Calculated properties

rocksalt carborundum [No. 225] was studied in PET-OMat-S (machine-learned potential), where its energy relative to the R3m structure equals 753.3 meV/atom.

orthorhombic PHF2 [No. 19] (ε_biax = -0.75% in the (001) plane) was studied in r2SCAN+D3(BJ), where its longest distance from F to its first shell of neighbours equals 1.612 Å and its strain normal to the (001) plane equals 0.255 %.

Within HSE06@PBE, monoclinic YGa2AlN4 [No. 6] is found to have a calculated band gap of 3.0 eV.

Within AM05, cubic Fe2RuGa [No. 225] is found to have a density of states within about 0.2 eV of the Fermi level of 1.060 states/eV per atom, a mean Fermi velocity of 2.365 10⁵ m/s, a spin polarisation near the Fermi level of -36.60 % and a largest spin moment on one atom of 2.263 μB.

Within PBE+SOC, trigonal AuNiPdSn [No. 156] (ε_biax = +2.4% in the (11-20) plane) is found to have a calculated band gap of 0.0 eV.

Within r2SCAN meta-GGA, cubic FeMo [No. 221] is found to have a bulk modulus of 200 GPa.

In experiments on PbS (Fm-3m), a = 5.926 Å (galena, synthetic, undoped) and the density is 7.61 g/cm³ (cubic). galena (lead sulphide) was studied in DFT (PBE), where its lattice constant a equals 6.007 Å, its density equals 7.331 g/cm³ and its mean distance to the nearest neighbour equals 3.004 Å.

monoclinic ordered W0.5Mo0.5O3 [No. 11] was studied in DFT-LDA (remark: doubtful: it includes the strain energy of another functional's geometry), where its formation energy equals -2.4 eV per atom.

Mo3ReS5Se3 [Cm] (-2.4% biaxial strain in the (100) plane) was studied in PBE+D3(BJ), where its volume equals 17 Å³ per atom.

Within GLLB-SC, orthorhombic Ti2GeO6 [No. 21] is found to have a calculated band gap of 6.1 eV.

Within DFT-LDA, cubic GaCoO3 [No. 221] is found to have a density of states within about 0.2 eV of the Fermi level of 0.705 states/eV per atom and a spin polarisation near the Fermi level of -61.56 %.

tetragonal HfZrGe2O8 [No. 119] (ε_biax = -4.5% in the (001) plane) was studied in PBE0@PBE, where its calculated band gap equals 6.9 eV.